First-principles data

At the r2SCAN level, an O atom (bonded to 2 In and 1 Ga; 3.17 Å from the defect) at an O vacancy holding one H (charge -1; as H on metal; the missing O was bonded to 2 In and 1 Ga; nearest metals In at 1.9 Å, In at 2.5 Å, Ga at 3.1 Å, Ga at 3.7 Å and Ga at 3.8 Å) in amorphous-phase InGaZnO₄ (remark: such values missed their lab check; a learned potential made the glass; it may ionize in a larger cell; metals trap two of the electrons, and in HSE06 such forms are almost never as stable as charge +1) shows a NQCC C_Q for ¹⁷O of 4.33 MHz and a ηQ of 0.04.